A C atom (in C2H8NSi; bonded to 3 H and N; one of 2 alike) of reacted SiH3(NMe2) (split into C2H8NSi (on N and Si) and H (on Si)) on clean (0001) surface of β-Si3N4 (adsorption density 0.67 nm⁻²) was studied in r2SCAN ΔSCF on r2SCAN+rVV10 geometries (remark: its lab check passed, but had no case like this; the surface is metastable, as it has a lower form; other products may be lower), where its C 1s binding energy (referenced to the vacuum level of the adsorbate-free surface, calibrated to one measured line) equals 291.81 eV.
Within r2SCAN ΔSCF on r2SCAN+rVV10 geometries, a C atom (in a molecule with no bond to the surface; bonded to 3 H and C; one of 3 alike) of intact adsorbed dicobalt hexacarbonyl tert-butylacetylene on hydroxylated α-Al2O3(0001) slab carrying 15.3 bridging OH groups per square nanometer of surface (adsorption density 0.73 nm⁻²) (remark: its lab check passed, but had no case like this) is found to have a C 1s binding energy (referenced to the vacuum level of the adsorbate-free surface, calibrated to one measured line) of 289.48 eV.
A C atom (in C12H10Co2O6; bonded to O and Co; one of 4 alike) of reacted dicobalt hexacarbonyl tert-butylacetylene (rearranged) on clean (-111) face of HfO2 in the monoclinic phase (adsorption density 0.76 nm⁻²) was studied in HSE06 ΔSCF on r2SCAN+rVV10 geometries (remark: its lab check passed, but had no case like this; other products may be lower; less sure, as electrons probably drifted into a level that the hole pulls down), where its C 1s binding energy (referenced to the vacuum level of the adsorbate-free surface, calibrated to one measured line) equals 294.03 eV.
A C atom (in C9H17HfN2; bonded to H, 2 C and Hf; one of 5 alike) of reacted HfCp(NMe2)3 (split into C9H17HfN2 (on Al and N) and C2H6N (on Al)) on clean AlN(10-10) surface (adsorption density 0.59 nm⁻²) was studied in r2SCAN ΔSCF on r2SCAN+rVV10 geometries (remark: its lab check passed, but had no case like this; other products may be lower), where its C 1s binding energy (referenced to the vacuum level of the adsorbate-free surface, calibrated to one measured line) equals 290.08 eV.
Within HSE06 ΔSCF on r2SCAN+rVV10 geometries, a C atom (bonded to H, 2 C and Hf; one of 5 alike) of intact adsorbed HfCp(NMe2)3 on clean Cu2O(111) surface (adsorption density 0.81 nm⁻²) (remark: its lab check passed, but had no case like this; another termination may be more stable; the surface is metastable, as it has a lower form; partly dissociated, with a bond stretched by over 18%; less sure, as electrons probably drifted into a level that the hole pulls down) is found to have a C 1s binding energy (referenced to the vacuum level of the adsorbate-free surface, calibrated to one measured line) of 290.34 eV.
Within HSE06 ΔSCF on r2SCAN+rVV10 geometries, a surface C atom (bonded to 3 H, and to B of the adsorbate; 0.5 Å below the adsorbate-free surface's top heavy atom) beside reacted BH3 (turned into CH6B (with CH3 from the slab, on Si)) on α-cristobalite SiO2(101) with 2.4 OSiMe3 and 2.4 OH per nm² (coverage 0.61 per nm²) (remark: its lab check passed, but had no case like this; one of several forms of this termination; other products may be lower) is found to have a C 1s binding energy (referenced to the vacuum level of the adsorbate-free surface, calibrated to one measured line) of 288.93 eV.
Within r2SCAN ΔSCF on r2SCAN+rVV10 geometries, a C atom (in a molecule with no bond to the surface; bonded to 3 H and O) of intact adsorbed SiMe3(OMe) on Si(100)(2×1) with 0.5 ML OH and 0.5 ML H paired on each dimer, with OH confined to one side of the row (adsorption density 0.85 nm⁻²) (remark: its lab check passed, but had no case like this; the surface is metastable, as it has a lower form) is found to have a C 1s binding energy (referenced to the vacuum level of the adsorbate-free surface, calibrated to one measured line) of 291.84 eV.
A C atom (bonded to 2 H and 2 C; one of 2 alike) of intact adsorbed BuPO3H2 on Ru(0001) with one hcp-bound O atom per four top-layer Ru atoms (2×2 periodicity) (adsorption density 0.57 nm⁻²) was studied in PBEsol ΔSCF on r2SCAN+rVV10 geometries (remark: its lab check passed, but had no case like this), where its EB(C 1s) (EF = 0, calibrated to one experimental line) equals 284.34 eV.